Calculated properties

Compound & Space group & Case & Method & Result \\
\hline
Hg3In2S6 & R3 & - & r2SCAN+SOC & energy separation of the spin-split valence bands 5 meV; linear spin-splitting coefficient for holes 0.21 eV Å; SOC-induced conduction-band spin splitting 0.00 meV \\
CoPt2Cu intermetallic & No. 47 & - & r2SCAN meta-GGA & atomic volume 13.5 Å^3/atom \\
Li1 Mn3 S4 Se2 & No. 164 & - & r2SCAN+rVV10 & atomic volume 18.0 Å^3/atom \\
Sr2CaTe3 (strontium calcium telluride) & No. 71 & - & r2SCAN+rVV10 & G-modulus 24.3 GPa; Young's modulus E 60.2 GPa; Poisson ratio (ν) 0.24; density 4.68 g cm⁻³; K 38.1 GPa; universal anisotropic index 0.85 \\
K2Sc2Sb2S & I4/mmm & 121Sb Mössbauer spectrum & r2SCAN+rVV10 & Sb isomer shift relative to InSb 0.95 mm/s; Sb quadrupole interaction eQV_zz 1.47 mm/s; Vzz(Sb) -3.34 ×10²¹ V/m²; quadrupole asymmetry parameter for antimony 0.00 \\
Rb2CaThSe4 & P2/m & - & HSE06 hybrid DFT & theoretical bandgap energy 2.76 eV \\
AgAu3Al2 intermetallic & No. 12 & - & r2SCAN meta-GGA & density of electronic states at εF 0.27 per eV per atom \\
La2NiPtSi4 (lanthanum nickel platinum silicide) & No. 38 & - & r2SCAN meta-GGA & unscreened intraband plasma energy 3.47 eV; lowest principal unscreened plasma frequency 3.30 eV; position of the lowest plasmon resonance 15.09 eV; Q_LSP (−ε′/ε″) at 633 nm 0.06; opaque-surface solar absorptance α_sol 44 %; daylight transmission at 10 nm thickness 27 % \\